Crystal	Space group	Case	Theory	Remark	Result
HgCu$_2$GeSe$_2$S$_2$	Fmm2, orthorhombic	electrons in the conduction band	r2SCAN with spin–orbit coupling	The undoped crystal's own electrons and holes change the coefficient by 10 μV/K or more up to 10¹⁸ per cm³ at 600 K and up to 10¹⁹ at 900 K, and the second set's often at heavier doping and lower temperature too. Those values hang on the gap, and on giving electrons and holes the same relaxation time. r2SCAN usually makes a gap too narrow. HSE06 gives these bands a gap of 0.81 eV	maximum PF/τ at 300 K with a Seebeck coefficient of at least 100 μV/K in magnitude 1.0 ×10¹⁰ W/(m K² s); maximum PF/τ at 600 K with a Seebeck coefficient of at least 100 μV/K in magnitude 5.7 ×10¹⁰ W/(m K² s)
LiAlMo$_2$O$_8$ (lithium aluminum molybdate)	P$\bar{1}$, triclinic	holes	r2SCAN with spin–orbit coupling	The holes are so heavy that they may hop rather than move in bands, which the calculation assumes	max. power factor/τ (T = 300 K) 8.6 ×10¹⁰ W/(m K² s); max. power factor/τ (T = 600 K) 11 ×10¹⁰ W/(m K² s); max. power factor/τ (T = 900 K) 11 ×10¹⁰ W/(m K² s)
AgCuZnSiTe4	I-4	holes	r2SCAN with spin–orbit coupling	The undoped crystal's own electrons and holes change the coefficient by 10 μV/K or more up to 10¹⁹ per cm³ at 600 K and up to 10¹⁹ at 900 K, and the second set's often at heavier doping and lower temperature too. Those values, of which some even have their sign reversed, hang on the gap, and on giving electrons and holes the same relaxation time. r2SCAN usually makes a gap too narrow. HSE06 gives these bands a gap of 0.79 eV	max. power factor/τ (T = 300 K) 6.0 ×10¹⁰ W/(m K² s); max. power factor/τ (T = 600 K) 23 ×10¹⁰ W/(m K² s); max. power factor/τ (T = 900 K) 44 ×10¹⁰ W/(m K² s)
Rb$_3$B$_{12}$H$_{12}$Cl	R$\bar{3}$m, rhombohedral	holes	r2SCAN with spin–orbit coupling	The holes are so heavy that they may hop rather than move in bands, which the calculation assumes	max. power factor/τ (T = 300 K) 11 ×10¹⁰ W/(m K² s); max. power factor/τ (T = 600 K) 12 ×10¹⁰ W/(m K² s); max. power factor/τ (T = 900 K) 12 ×10¹⁰ W/(m K² s)